DFT results

crystal; space group; system; method; remark; N↑ − N↓ in the atom's Voronoi cell [electrons]
monoclinic ZrO2; P21/c; Ge on Zr's site next to Hf on Zr's site, charge -1, spin 1/2, about C1 symmetry, nucleus: Hf with 7 O at 2.04 to 2.27 Å, part of the defect, 3.06 Å from the atom with the most spin; r²SCAN on HSE06 geometries; this charge is never the stable one; 0.001
zinc-blende gallium monoarsenide; -; (Si(As)–Si(As)) defect complex, charge -1, spin 1/2, about C2v symmetry, nucleus: Ga with 2 Si at 2.43 to 2.44 Å and 2 As at 2.46 Å, 2.43 Å from the atom with the most spin; PBEsol on HSE06 geometries; probably depends on the cell's size; 0.057
monoclinic hafnium(IV) oxide; -; Be(Hf), charge -1, spin 1/2, about C1 symmetry, nucleus: Hf with 7 O at 2.03 to 2.24 Å, 2.24 Å from the atom with the most spin; r²SCAN on HSE06 geometries; this charge is never the stable one; -0.006
diamond-cubic germanium; -; Cu(Ge), at the measured lattice, charge 0, spin 1/2, about Cs symmetry, nucleus: Ge with 1 Cu at 2.30 Å and 3 Ge at 2.45 Å, 2.3 Å from the atom with the most spin; DD-PBE0 on HSE06 geometries; "probably depends on the cell's size; sensitive to the k-mesh"; 0.006
wurtzite aluminium nitride; P63mc, No. 186; (Si(Al)–Hf(Al)) defect complex, charge -1, spin 1/2, about Cs symmetry, nucleus: Si with 3 N at 1.85 to 1.87 Å and 1 Hf at 2.58 Å, part of the defect, 2.58 Å from the atom with the most spin; r²SCAN on HSE06 geometries; -; 0.158
Si2N2O; Cmc21; C on N's site next to O on N's site, charge +1, spin 1/2, about C1 symmetry, nucleus: Si with 1 O at 1.62 Å, 2 N at 1.71 to 1.73 Å and 1 C at 1.82 Å, 1.82 Å from the atom with the most spin; r²SCAN on HSE06 geometries; -; 0.009
diamond cubic elemental silicon; -; (Cr(i)–In(Si)) defect complex, charge 0, spin 5/2, about C3v symmetry, nucleus: Si with 4 Si at 2.35 to 2.36 Å, 4.52 Å from the atom with the most spin, mean of 3 alike; DD-PBE0 on HSE06 geometries; -; 0.011
rutile titanium(IV) oxide; -; Rh(Ti), charge 0, spin 1/2, about C2h symmetry, nucleus: Ti with 6 O at 1.92 to 1.99 Å, 3.58 Å from the atom with the most spin, mean of 4 alike; HSE06; -; 0.000